Relaxed structures from a DFT study of the etch step (*Ge)(*GeH)GeF2 + HF(g) → (*GeH)GeF3 + *GeH (HF breaking the Ge-Ge back bond; once the site has reacted with 1 HF) on Ge(110), with one H on each top Ge atom

They can include metastable forms, forms that only their symmetry keeps from distorting, and reference structures, such as a clean host or a free molecule. Many lattices were held, and may come from another functional. Learned potentials proposed many of the starting structures, and made any amorphous part.

A slab (3 F, 60 Ge and 25 H atoms), relaxed in r2SCAN+rVV10 with the first 24 atoms held:
88
Lattice="11.9997 0 0 0 11.3135 0 0 0 27.5" pbc="T T F"
H 2 0.518 6
H 6 0.518 6
H 10 0.518 6
H 0 3.724 6
H 4 3.724 6
H 8 3.724 6
H 2 6.175 6
H 6 6.175 6
H 10 6.175 6
H 0 9.381 6
H 4 9.381 6
H 8 9.381 6
Ge 2 1.414 7.253
Ge 6 1.414 7.253
Ge 10 1.414 7.253
Ge 0 2.828 7.253
Ge 4 2.828 7.253
Ge 8 2.828 7.253
Ge 2 7.071 7.253
Ge 6 7.071 7.253
Ge 10 7.071 7.253
Ge 0 8.485 7.253
Ge 4 8.485 7.253
Ge 8 8.485 7.253
Ge 0.003 4.239 9.232
Ge 4.009 4.235 9.236
Ge 7.994 4.233 9.242
Ge 2.007 5.656 9.23
Ge 6.002 5.66 9.239
Ge 9.998 5.651 9.232
Ge 4.01 9.905 9.242
Ge 7.989 9.904 9.243
Ge 11.991 9.916 9.221
Ge 2.004 11.304 9.234
Ge 9.989 11.308 9.227
Ge 5.997 0.016 9.273
Ge 2.004 1.379 11.242
Ge 9.996 1.371 11.239
Ge 3.992 2.808 11.227
Ge 8.002 2.789 11.226
Ge 11.996 2.785 11.199
Ge 1.99 7.14 11.172
Ge 6.013 7.081 11.23
Ge 9.999 7.092 11.204
Ge 11.987 8.522 11.213
Ge 5.996 1.383 11.338
Ge 4.02 8.514 11.257
Ge 8.004 8.509 11.255
Ge 11.984 4.239 13.138
Ge 3.907 4.337 13.116
Ge 1.919 5.709 13.107
Ge 8.008 4.229 13.179
Ge 5.991 5.615 13.18
Ge 10 5.647 13.159
Ge 0.009 9.888 13.248
Ge 4.013 9.879 13.319
Ge 8.017 9.852 13.321
Ge 2.013 11.306 13.276
Ge 10.009 11.3 13.268
Ge 6.026 11.291 13.407
H 5.126 2.314 14.866
Ge 0.048 2.893 15.142
Ge 3.793 3.059 15.148
Ge 1.984 1.476 15.218
Ge 10.122 1.464 15.205
Ge 8.212 2.939 15.222
Ge 6.042 6.947 15.197
Ge 1.931 6.987 15.161
Ge 10.026 6.985 15.175
Ge 3.994 8.251 15.166
Ge 11.982 8.43 15.205
Ge 8.03 8.343 15.26
Ge 6.549 1.229 15.561
F 4.316 11.243 16.298
F 7.438 11.204 16.313
H 0.025 3.812 16.387
H 3.962 3.905 16.418
H 8.26 3.883 16.442
H 1.924 6.024 16.372
H 6.003 6.014 16.43
H 10.091 6.049 16.405
H 10.144 0.618 16.495
H 1.903 0.689 16.537
H 11.984 9.309 16.479
H 4.2 10.313 16.452
H 3.953 8.953 16.578
H 8.072 9.077 16.606
F 5.822 1.76 17.076

A slab (3 F, 60 Ge and 25 H atoms), relaxed in r2SCAN+rVV10 with the first 24 atoms held:
88
Lattice="11.9997 0 0 0 11.3135 0 0 0 27.5" pbc="T T F"
H 2 0.518 6
H 6 0.518 6
H 10 0.518 6
H 0 3.724 6
H 4 3.724 6
H 8 3.724 6
H 2 6.175 6
H 6 6.175 6
H 10 6.175 6
H 0 9.381 6
H 4 9.381 6
H 8 9.381 6
Ge 2 1.414 7.253
Ge 6 1.414 7.253
Ge 10 1.414 7.253
Ge 0 2.828 7.253
Ge 4 2.828 7.253
Ge 8 2.828 7.253
Ge 2 7.071 7.253
Ge 6 7.071 7.253
Ge 10 7.071 7.253
Ge 0 8.485 7.253
Ge 4 8.485 7.253
Ge 8 8.485 7.253
Ge 9.997 0.006 9.238
Ge 0.002 4.242 9.235
Ge 4.001 4.246 9.235
Ge 1.999 5.657 9.236
Ge 6.003 5.654 9.238
Ge 10.004 5.653 9.24
Ge 4.001 9.9 9.236
Ge 8.004 9.899 9.236
Ge 11.993 9.903 9.236
Ge 1.999 11.312 9.239
Ge 6.001 11.31 9.229
Ge 8.001 4.24 9.252
Ge 2.002 1.415 11.233
Ge 5.992 1.402 11.221
Ge 10.004 1.415 11.238
Ge 0.002 2.835 11.236
Ge 3.999 2.833 11.229
Ge 10.005 7.05 11.246
Ge 1.992 7.084 11.218
Ge 6.011 7.067 11.231
Ge 4.005 8.48 11.229
Ge 8.015 8.475 11.226
Ge 11.996 8.493 11.232
Ge 7.991 2.812 11.255
Ge 11.998 4.233 13.245
Ge 3.965 4.281 13.198
Ge 1.972 5.689 13.216
Ge 0.021 9.907 13.23
Ge 4.012 9.878 13.233
Ge 8.018 9.872 13.226
Ge 2.032 11.312 13.224
Ge 6.021 11.258 13.167
Ge 10.007 11.302 13.221
Ge 7.944 4.238 13.258
Ge 9.985 5.641 13.266
Ge 5.968 5.682 13.25
H 6.062 0.845 14.41
Ge 2.069 1.406 15.21
Ge 10.101 1.378 15.214
Ge 0.076 2.78 15.21
Ge 2 7.093 15.212
Ge 6.001 7.095 15.236
Ge 10.009 7.102 15.229
Ge 0.009 8.486 15.207
Ge 4.001 8.478 15.229
Ge 8.003 8.48 15.227
Ge 3.858 3.024 15.263
H 5.23 2.36 15.445
Ge 8.351 3.053 15.385
H 8.938 4.139 16.324
H 3.618 4.004 16.423
H 2.079 0.523 16.477
H 10.06 0.487 16.475
H 0.044 3.671 16.475
H 1.984 6.18 16.46
H 6.004 6.163 16.474
H 10.044 6.234 16.508
H 0.011 9.395 16.461
H 3.993 9.401 16.467
H 7.995 9.408 16.463
F 6.21 0.514 16.893
Ge 6.948 2.072 17.112
F 5.751 2.99 17.964
F 8.092 1.726 18.37

A slab (3 F, 60 Ge and 25 H atoms), relaxed in r2SCAN+rVV10 with the first 24 atoms held:
88
Lattice="11.9997 0 0 0 11.3135 0 0 0 27.5" pbc="T T F"
H 2 0.518 6
H 6 0.518 6
H 10 0.518 6
H 0 3.724 6
H 4 3.724 6
H 8 3.724 6
H 2 6.175 6
H 6 6.175 6
H 10 6.175 6
H 0 9.381 6
H 4 9.381 6
H 8 9.381 6
Ge 2 1.414 7.253
Ge 6 1.414 7.253
Ge 10 1.414 7.253
Ge 0 2.828 7.253
Ge 4 2.828 7.253
Ge 8 2.828 7.253
Ge 2 7.071 7.253
Ge 6 7.071 7.253
Ge 10 7.071 7.253
Ge 0 8.485 7.253
Ge 4 8.485 7.253
Ge 8 8.485 7.253
Ge 6.002 0 9.246
Ge 9.992 0.006 9.239
Ge 0 4.238 9.233
Ge 4.003 4.243 9.235
Ge 7.997 4.238 9.247
Ge 1.997 5.658 9.235
Ge 6.002 5.658 9.237
Ge 10.001 5.652 9.234
Ge 4.004 9.903 9.233
Ge 8.002 9.898 9.246
Ge 11.988 9.909 9.229
Ge 1.999 11.304 9.23
Ge 2.002 1.393 11.226
Ge 0.006 2.811 11.219
Ge 3.989 2.819 11.224
Ge 8.001 2.812 11.247
Ge 1.979 7.115 11.196
Ge 6.011 7.078 11.227
Ge 10.006 7.059 11.229
Ge 4.005 8.49 11.225
Ge 8.016 8.486 11.248
Ge 11.984 8.519 11.233
Ge 5.998 1.406 11.263
Ge 9.999 1.396 11.252
Ge 2.02 0.016 13.249
Ge 0.025 4.233 13.195
Ge 7.97 4.234 13.235
Ge 3.944 4.304 13.152
Ge 10.01 5.609 13.2
Ge 1.966 5.721 13.176
Ge 5.971 5.655 13.208
Ge 0 9.92 13.25
Ge 5.993 11.225 13.225
Ge 9.992 0.01 13.276
Ge 8.029 9.834 13.3
Ge 3.973 9.854 13.259
Ge 2.059 1.447 15.227
Ge 10.085 1.464 15.246
Ge 0.069 2.84 15.187
Ge 5.981 7.026 15.212
Ge 10.034 6.995 15.182
Ge 1.974 7.089 15.201
Ge 3.996 8.436 15.243
Ge 11.976 8.463 15.201
Ge 8.104 2.894 15.286
Ge 3.735 3.194 15.284
Ge 8.023 8.337 15.255
Ge 6.497 1.039 15.355
H 5.185 2.846 15.695
F 7.628 11.207 16.095
H 3.269 4.243 16.306
H 0.075 3.764 16.428
H 5.944 6.082 16.44
H 10.097 6.08 16.43
H 1.927 6.166 16.439
H 2.075 0.57 16.495
H 10.145 0.6 16.521
H 8.026 3.789 16.543
H 11.942 9.347 16.471
H 4.005 9.356 16.485
F 5.269 0.662 16.611
H 8.085 9.071 16.601
H 4.423 1.506 17.716
F 3.866 2.087 18.203

A slab (3 F, 60 Ge and 25 H atoms), relaxed in r2SCAN+rVV10 with the first 24 atoms held:
88
Lattice="11.9997 0 0 0 11.3135 0 0 0 27.5" pbc="T T F"
H 2 0.518 6
H 6 0.518 6
H 10 0.518 6
H 0 3.724 6
H 4 3.724 6
H 8 3.724 6
H 2 6.175 6
H 6 6.175 6
H 10 6.175 6
H 0 9.381 6
H 4 9.381 6
H 8 9.381 6
Ge 2 1.414 7.253
Ge 6 1.414 7.253
Ge 10 1.414 7.253
Ge 0 2.828 7.253
Ge 4 2.828 7.253
Ge 8 2.828 7.253
Ge 2 7.071 7.253
Ge 6 7.071 7.253
Ge 10 7.071 7.253
Ge 0 8.485 7.253
Ge 4 8.485 7.253
Ge 8 8.485 7.253
Ge 9.99 0.007 9.238
Ge 0 4.236 9.233
Ge 4.006 4.242 9.231
Ge 7.997 4.233 9.248
Ge 10.001 5.649 9.232
Ge 1.998 5.655 9.232
Ge 6.005 5.659 9.239
Ge 4.007 9.904 9.234
Ge 8 9.899 9.247
Ge 11.984 9.912 9.227
Ge 1.999 11.302 9.229
Ge 6.001 0.006 9.257
Ge 2.003 1.39 11.226
Ge 0.006 2.806 11.217
Ge 3.987 2.823 11.223
Ge 8.003 2.806 11.248
Ge 1.974 7.132 11.176
Ge 6.018 7.078 11.229
Ge 10.006 7.055 11.226
Ge 4.009 8.491 11.226
Ge 8.022 8.487 11.25
Ge 11.976 8.521 11.225
Ge 5.998 1.404 11.287
Ge 10.002 1.39 11.256
Ge 3.907 4.367 13.106
Ge 0.017 4.233 13.189
Ge 7.971 4.22 13.239
Ge 10.002 5.607 13.198
Ge 5.978 5.655 13.21
Ge 1.93 5.754 13.156
Ge 2.02 11.306 13.239
Ge 10.006 0 13.282
Ge 3.987 9.849 13.263
Ge 8.04 9.828 13.306
Ge 0.005 9.896 13.257
Ge 6.01 11.219 13.256
H 5.258 2.559 15.031
Ge 3.802 3.096 15.135
Ge 2.058 1.431 15.207
Ge 0.084 2.841 15.184
Ge 5.994 7.023 15.215
Ge 10.039 6.984 15.185
Ge 1.989 7.075 15.203
Ge 4.007 8.426 15.242
Ge 11.987 8.444 15.22
Ge 10.109 1.452 15.25
Ge 8.133 2.873 15.282
Ge 8.037 8.335 15.263
Ge 6.498 1.058 15.379
F 7.555 11.193 16.186
H 0.094 3.76 16.43
H 3.802 3.971 16.404
H 1.966 6.102 16.406
H 5.96 6.079 16.441
H 10.097 6.059 16.427
H 2.125 0.596 16.5
H 10.159 0.584 16.523
H 8.06 3.772 16.535
H 4.003 9.334 16.488
H 11.945 9.34 16.48
H 8.106 9.073 16.605
F 5.286 0.911 16.696
H 4.404 0.054 17.813
F 3.799 10.914 18.366
